DFT results

Fe2Pt2Cu5Ni [Pm] by r2SCAN (remark: doubtful: it includes the strain energy of another functional's geometry) => energy of mixing from FePtNi3 and FePtCu3 in the R3m structure 12.61 meV/atom